O₃PtSr [Cmcm] | MACE-MPA-0 (machine-learned potential) | lowest zone-center optical phonon frequency (negative if imaginary) 80.69 1/cm
AgLa₃Pd₂ [R3̄c] | SevenNet-0 (machine-learned potential) | lowest zone-center optical phonon frequency (negative if imaginary) 40.75 1/cm
AuLa₂Rh₂ [Cmmm] | MACE-MPA-0 (machine-learned potential) | lowest zone-center optical phonon frequency (negative if imaginary) 45.09 1/cm
AgPd₂Zr [P4/mmm] | DFT (PBEsol) | lowest zone-center optical phonon frequency (negative if imaginary) 117.1 1/cm
F₆RuTl [R3̄m] | DFT (PBEsol) (remark: doubtful: two programs disagree under PBEsol) | lowest zone-center optical phonon frequency (negative if imaginary) -27.54 1/cm
Ni₆Sc₂Si [C2/m] | SevenNet-l3i5 (machine-learned potential) | lowest zone-center optical phonon frequency (negative if imaginary) 101.9 1/cm
C₄Mo₂TaW [P3m1] | PET-OMat-S (machine-learned potential) | lowest zone-center optical phonon frequency (negative if imaginary) 109.5 1/cm
Fe₄Ir [I4/m] | DFT (PBEsol) | lowest zone-center optical phonon frequency (negative if imaginary) 166.8 1/cm
Fe5CoNi4 [P4/mmm] | DFT (PBEsol) | lowest zone-center optical phonon frequency (negative if imaginary) 71.95 1/cm
C₂La₆N [C2/m] | PET-OMAD-S (machine-learned potential) | lowest zone-center optical phonon frequency (negative if imaginary) 57.45 1/cm
SrAuP [Cmc21] | SevenNet-l3i5 (machine-learned potential) | lowest zone-center optical phonon frequency (negative if imaginary) 33.78 1/cm
ordered In₀.₄Al₀.₆P [R3m] | PET-OMAD-S (machine-learned potential) | lowest zone-center optical phonon frequency (negative if imaginary) 43.25 1/cm
Nb2CoNi3 [P63/mmc] | DFT (PBEsol) | lowest zone-center optical phonon frequency (negative if imaginary) 72.22 1/cm
ordered Ga₀.₂Al₀.₈P₀.₄As₀.₆ [I4̄m2] | DFT (PBEsol) | lowest zone-center optical phonon frequency (negative if imaginary) 71.75 1/cm
In3P2As [Pmn21] | MACE-MPA-0 (machine-learned potential) | lowest zone-center optical phonon frequency (negative if imaginary) 42.86 1/cm
Ir3Ge [I4/mcm] | PET-OMat-S (machine-learned potential) | lowest zone-center optical phonon frequency (negative if imaginary) 62.95 1/cm
Al₃La₃RhSn₂ [P6̄2m] | DFT (PBEsol) | lowest zone-center optical phonon frequency (negative if imaginary) 81.66 1/cm
Zr4S5SeTe2 [Pm] | rVV10 | lowest zone-center optical phonon frequency (negative if imaginary) 48.50 1/cm
N₂ScZr [R3̄m] | PET-OMAD-S (machine-learned potential) | lowest zone-center optical phonon frequency (negative if imaginary) 208.9 1/cm
Ag₄CaP₂ [P4₂/mnm] | PET-OMat-S (machine-learned potential) | lowest zone-center optical phonon frequency (negative if imaginary) 42.38 1/cm
W4Mo3 [C2/m] | EAM (force field) | lowest zone-center optical phonon frequency (negative if imaginary) 98.32 1/cm
Rh3NiGa2 [P4/mmm] | PET-OMat-S (machine-learned potential) | lowest zone-center optical phonon frequency (negative if imaginary) 86.41 1/cm
MgZr₃ [Pmmn] | PET-OMAD-S (machine-learned potential) | lowest zone-center optical phonon frequency (negative if imaginary) 73.52 1/cm
Se₆TeTi₂ [C2/m] | rVV10 | lowest zone-center optical phonon frequency (negative if imaginary) -122.8 1/cm
As₄BeSn₂Zn [I4̄2m] | DFT (PBEsol) | lowest zone-center optical phonon frequency (negative if imaginary) 67.62 1/cm
Nb5WMn4 [P4/mmm] | DFT (PBEsol) | lowest zone-center optical phonon frequency (negative if imaginary) 51.07 1/cm
Ge₂IrMo₂Ni [P4̄m2] | MACE-MPA-0 (machine-learned potential) | lowest zone-center optical phonon frequency (negative if imaginary) 52.20 1/cm
AlCu₂Pt [F4̄3m] | MACE-MPA-0 (machine-learned potential) | lowest zone-center optical phonon frequency (negative if imaginary) 113.1 1/cm
Cs₄O₄Pt [I4/m] | DFT (PBEsol) | lowest zone-center optical phonon frequency (negative if imaginary) 58.32 1/cm
FeIr₂Ni [I4̄m2] | DFT (PBEsol) | lowest zone-center optical phonon frequency (negative if imaginary) 132.6 1/cm
Al5As2Sb3 [R3m] | DFT (PBEsol) | lowest zone-center optical phonon frequency (negative if imaginary) 38.15 1/cm
C₂Nb₅ [C2/c] | DFT (PBEsol) | lowest zone-center optical phonon frequency (negative if imaginary) 88.19 1/cm